{"compound": "NaScTe2", "space_group": "R-3m, No. 166", "method": "DFT-r2SCAN", "isotropic average of the lattice thermal conductivity tensor at 300 K [W m⁻¹ K⁻¹]": 2.833, "κL (⊥ c, 300 K) [W m⁻¹ K⁻¹]": 3.558, "lattice contribution to the c-axis thermal conductivity at 300 K [W m⁻¹ K⁻¹]": 1.382, "mean phonon thermal conductivity κph at 300 K, excluding phonon-isotope scattering [W m⁻¹ K⁻¹]": 2.881}
{"compound": "LiRuF6", "space_group": "P312, No. 149", "method": "r2SCAN-L", "formation energy from the elements [eV/atom]": -2.22}
{"compound": "Sc4PTe4", "space_group": "C2/m, No. 12", "method": "PET-MAD-S 1.6 (machine-learned potential)", "wavenumber of the lowest-lying optical phonon at the Brillouin zone centre (negative if imaginary) [cm-1]": 66.17}
{"compound": "AuBGeO4", "space_group": "I-4, No. 82", "method": "r2SCAN0", "calculated minimum direct energy gap [eV]": 3.504}